Calculations on rhombohedral Rb4SrCl6 (rubidium strontium chloride) (R-3c) with r2SCAN+rVV10 yield a hole effective mass in the ab plane of 17 m_0 and a hole effective mass along c of 26 m_0.